Computed values

Within LDA, the (11-20) surface plane of rhombohedral ZnGeN2 in R3m (4.8 Å thick film) is found to have an E_vac − E_CBM of 5.32 eV.

Within GAM, the (010) surface plane of orthorhombic NaLiTe in Pnma (9.1 Å thick film) is found to have an E_vac − E_CBM of 2.69 eV.

The (110) surface plane of orthorhombic BaPdS2 in Cmcm (5.7 Å thick film) was studied in r²SCAN, where its E_vac − E_CBM equals 2.74 eV.

Within HSE, a neutral vacancy on the F sublattice (V_F) in a sheet of CuF3 (32 atoms/cell) (remark: doubtful) is found to have an E_vac − E_CBM of 9.06 eV.

Within HISS+SOC, the (110) surface of CuBiSF2 in Cmcm (3.7 Å film) is found to have an E_vac − E_CBM of 3.27 eV.

Within HSE, the (11-20) surface plane of rhombohedral Cs5CuBi2 in R-3m (16.1 Å thick film) is found to have an E_vac − E_CBM of 1.87 eV.

The (010) surface of CsRbPb2Bi2 in Imm2 (7.0 Å film) was studied in HSE, where its E_vac − E_CBM equals 2.43 eV.

The (001) surface plane of monoclinic RbSbO2 in C2/c (9.3 Å thick film) was studied in r²SCAN+D3(BJ)-ATM, where its E_vac − E_CBM equals 2.03 eV.

Within LDA, the (11-20) surface plane of hexagonal CaAuAs in P63mc (6.6 Å thick film) is found to have an E_vac − E_CBM of 3.70 eV.

Within mTASK, the (010) surface plane of monoclinic Mg3Zn3S5Se in Cm (17.7 Å thick film) is found to have an E_vac − E_CBM of 1.58 eV.

The (001) surface plane of monoclinic LaSeO3F in P21/m (13.4 Å thick film) was studied in r²SCAN+D3(BJ)-ATM, where its E_vac − E_CBM equals 1.23 eV.

The (11-20) surface plane of rhombohedral HgGa4Sb4Te in R3m (4.4 Å thick film) was studied in r²SCAN, where its E_vac − E_CBM equals 3.88 eV.

Within HSE12, the (10-10) surface plane of rhombohedral K2MnGeF6 in R-3 (5.2 Å thick film) is found to have an E_vac − E_CBM of 0.92 eV.

Within r²SCAN+D3(BJ), a neutral vacancy on the Se sublattice (V_Se) (next to 1 Mo and 2 Nb) in a sheet of NbMo2Se6 (27 atoms/cell) (remark: doubtful) is found to have an E_vac − E_CBM of 5.47 eV.

Within HSEsol, the (11-20) surface plane of trigonal GaPbIO6 in P312 (7.8 Å thick film) is found to have an E_vac − E_CBM of 4.63 eV.

S-site Cl (Cl_S) (next to 1 Re and 2 W) in a sheet of TaWReS6 (sublattice concentration 1/30) was studied in TM (remark: doubtful), where its E_vac − E_CBM equals 4.46 eV.

Within HSE, the (11-20) surface of GaAlAsSb in R3m (4.2 Å film) is found to have an E_vac − E_CBM of 3.48 eV.

The (11-20) surface plane of rhombohedral ordered Ba0.5Sr0.5Te in R3m (7.0 Å thick film) was studied in HISS, where its E_vac − E_CBM equals 2.08 eV.

Within r²SCAN+rVV10, an isolated sheet of trigonal Mg2MnI6 in P-31m (1 monolayer) is found to have an E_vac − E_CBM of 3.44 eV.

Within HSE, the (001) surface of LiScF4 in I41/a (12.5 Å film) is found to have an E_vac − E_CBM of 2.33 eV.

Within SOGGA, the (010) surface plane of monoclinic TaPt2Se3Te3 in Cm (7.7 Å thick film) is found to have an E_vac − E_CBM of 4.82 eV.

The (11-20) surface plane of hexagonal Ca2NCl in P63/mmc (3.6 Å thick film) was studied in r²SCAN+D3(BJ) (remark: doubtful: the result may owe much to the strain of another method's geometry), where its E_vac − E_CBM equals 1.41 eV.

Within HSE, the (010) surface plane of arsenopyrite-type FeAsTe (9.1 Å thick film) is found to have an E_vac − E_CBM of 4.52 eV.

The (11-20) surface of MgCd3S3Se in P3m1 (10.4 Å film) was studied in LDA, where its E_vac − E_CBM equals 4.40 eV.